First-principles data

monoclinic CI$_3$F$_3$Ge (space group C2/m, No. 12) | rVV10 | theoretical minimum direct band gap 1.499 eV
monoclinic LaCoNiGa$_5$ (space group C2/m, No. 12) | r2SCAN+rVV10 | density of states N(E) averaged over approximately E$_F$ ± 0.4 eV 0.382 states/eV per atom